When ScV2O6 (scandium vanadium oxide) (Cm) (temperature: 300) is calculated with Boltzmann equation in the hybrid HSE06, the HSE06-BTE average phonon linewidth normalized by frequency at 300 K is 5.90 % and the HSE06 BTE fraction of phonon thermal conductivity arising from intermode tunneling at 300 K is 23.35 %.